{"formula": "stishovite (silicon dioxide)", "xc": "LDA", "total-energy difference E − E_C2/c [meV atom⁻¹]": -126.7}